Simulation summary

## Cu2SiSe3 (Cc), (100) surface
DFT-r2SCAN results
remark: may be polar
surface energy per unit area: 0.5 J/m2

## ZrNb7In20 (Pmm2, orthorhombic), (113) slab, slab: large
DFT-r2SCAN results
r²SCAN ΔE_ads(H): -0.30 eV
r²SCAN ΔE_ads(N): -1.02 eV
E_ads(H) − E_ads(N) (r2SCAN): 0.71 eV